First-principles data

Crystal & Symmetry & Case & Method & Defect formation energy [eV] \\
\hline
Ga6P2AsSb3 & No. 1 & neutral arsenic-on-gallium antisite (As_Ga) (site 5 of 6), 24-atom cell, from the pure elements & DFT (PBEsol) & 1.54 \\
strontium oxychloride & No. 186 & neutral vacant chlorine site (Va_Cl) (4-fold site), 44-atom cell, from the pure elements & hybrid DFT (HSE06) & 4.67 \\